When thermal ALD of Rh on Rh(211) from Rh(cod)Cp, then NH3 (doses: 10 Pa for 2 s then 100 Pa for 10 s, with 5 s purges, cod: 1,5-cyclooctadiene) is calculated with a mean-field microkinetic model on rev-vdW-DF2 (worse than guessing on published processes) (remark: this model missed its lab check; every site acts as a step edge in the model; the precursor already loosens a ligand as it lands; the model has no sink for the precursor's carbon, so any that stays limits growth; rests on which adsorbates are assumed to crowd each other; the precursor may go on decomposing, so the real window may end far lower; the film may be impure; near this end, the cycles swing, perhaps falsely, and their mean is taken), the lowest deposition temperature within the ALD window, scanned from 50 to 400 °C is 375 °C.